| crystal | system | theory | remark | quadrupole coupling C_Q of ¹⁷O [MHz] |
|---|---|---|---|---|
| reduced-density amorphous InGaZnO4 (ρ = 5.53 g cm⁻³) | O atom (bonded to 1 In and 3 Zn; 3.40 Å from the defect) at an O vacancy (charge 0; the missing O was bonded to 2 In and 1 Zn; nearest metals In at 1.6 Å, In at 1.9 Å, Zn at 3.4 Å, Zn at 3.4 Å and Zn at 3.5 Å) | HSE06 on r2SCAN geometries | such values missed their lab check; a learned potential made the glass | 3.17 |